First-principles data

DFT-HSE06 predicts that Pb3BiNiNb3O13 in P31 has a theoretical energy band gap of 2.24 eV.
DFT-HSE06 gives InZnLiP2 in #115 a theoretical energy band gap of 1.73 eV.
DD-r²SCANH with spin-orbit coupling gives BeCdTe2 in #115 a theoretical energy band gap of 2.38 eV.
DFT-HSE06 predicts that PtPdSe2 in #47 has a theoretical energy band gap of 0.10 eV.
DFT-HSE06 predicts that Bi2Y5O6F9 in #36 has a theoretical energy band gap of 4.57 eV.
DFT-HSE06 predicts that YPaO4 in I41/amd has a theoretical energy band gap of 4.58 eV.
r²SCANh predicts that Ta6AuLi5Cs12O24 in #8 has a theoretical energy band gap of 4.84 eV.
DD-RSH-CAM with spin-orbit coupling gives SeO2 in #176 a theoretical energy band gap of 7.20 eV.